Formula, Case, Functional, Remark, Harmonic wavenumber [cm-1]
Q³ α-cristobalite SiO₂(101) surface (4.9 SiOH nm⁻²), "band of the Mo-O stretch of O bonded to Mo (mixed with the Si-O stretch of O bonded to Mo and Si; the higher in wavenumber of 2 such; one mode per cell) at the reacting site after the step O-MoOCl3* + H → O-MoOCl2* + HCl (earlier: MoOCl4 binds at O-H and loses Cl as HCl), in-plane cell area of 1.6 nm²", rev-vdW-DF2, such values missed their lab check in r2SCAN+rVV10; the product may have lower forms, 1019